{"compound": "orthorhombic Ru₃Mn₂Si", "space_group": "Immm, No. 71", "system": "(010) slab", "method": "r2SCAN", "E_vac − EF [eV]": 4.64}
{"compound": "hexagonal Au₃Pt₂Ba", "space_group": "P6/mmm, No. 191", "system": "(21-31) slab", "method": "r2SCAN", "E_vac − EF [eV]": 4.21}
{"compound": "orthorhombic CoZrGe", "space_group": "Pnma, No. 62", "system": "(210) slab", "method": "r2SCAN", "E_vac − EF [eV]": 4.17}
{"compound": "orthorhombic Al₂ZrSi", "space_group": "Pmma, No. 51", "system": "(111) slab", "method": "r2SCAN", "E_vac − EF [eV]": 3.95}
{"compound": "antiperovskite La3InN", "space_group": "Pm-3m", "system": "(211) surface", "method": "PBEsol", "E_vac − EF [eV]": 2.57}
{"compound": "orthorhombic Pt₃Ni₅", "space_group": "Cmmm, No. 65", "system": "(110) slab", "method": "r2SCAN", "E_vac − EF [eV]": 4.61}
{"compound": "tetragonal BeReTi₂", "space_group": "P4/mmm, No. 123", "system": "(110) slab", "method": "r2SCAN", "E_vac − EF [eV]": 4.71}
{"compound": "tetragonal RuV₂", "space_group": "I4/mmm, No. 139", "system": "(110) slab", "method": "r2SCAN", "E_vac − EF [eV]": 4.62}
{"compound": "Ti4AgGa7Al4", "space_group": "P4/mmm", "system": "(221) surface", "method": "r2SCAN", "E_vac − EF [eV]": 4.42}
{"compound": "tetragonal ThSc₂RbTe₂", "space_group": "P4/mmm, No. 123", "system": "(001) slab", "method": "r2SCAN", "E_vac − EF [eV]": 2.13}
{"compound": "cubic Co₅Hf", "space_group": "F-43m, No. 216", "system": "(100) slab", "method": "r2SCAN", "E_vac − EF [eV]": 4.48}
{"compound": "monoclinic RuPdTe₄", "space_group": "P2₁/c, No. 14", "system": "(101) slab", "method": "r2SCAN+rVV10", "E_vac − EF [eV]": 4.88}
{"compound": "rhombohedral Sn₂Te₃", "space_group": "R-3m, No. 166", "system": "(0001) slab", "method": "r2SCAN", "E_vac − EF [eV]": 4.93}
{"compound": "hexagonal AuCs₂", "space_group": "P6₃/mmc, No. 194", "system": "(10-15) slab", "method": "r2SCAN+rVV10", "E_vac − EF [eV]": 1.98}
{"compound": "hexagonal Al₃PrC₃", "space_group": "P-6m2, No. 187", "system": "(0001) slab", "method": "r2SCAN", "E_vac − EF [eV]": 2.03}
{"compound": "trigonal La₃C₁₂As₂", "space_group": "P-3m1, No. 164", "system": "(0001) slab", "method": "r2SCAN+D4", "E_vac − EF [eV]": 3.68}